formula  symmetry  case  theory  a-axis length [angstrom]  c-axis lattice parameter [angstrom]  mean dopant–neighbour distance over the 9 closest atoms [angstrom]  volume change per atom [%]
Cu₂As  P4/nmm  substitutional P on the As site, 25% P  GGA-PBEsol  3.719  5.825  2.512  -2.190